{"compound": "SrMgPd4Sn2", "space_group": "R-3m", "method": "SevenNet-l3i5 (machine-learned potential)", "ΔEf [eV atom⁻¹]": -0.70}
{"compound": "InAl2As3", "space_group": "Cm", "system": "Cm order", "method": "SCAN0", "lowest photon energy hν with α ≥ 10 μm⁻¹ [eV]": 3.748, "R at 589 nm [%]": 24.47, "n at 589 nm": 2.958, "extinction coefficient at 589 nm": 0.000, "n at 193 nm": 2.121, "extinction coefficient at 193 nm": 2.881}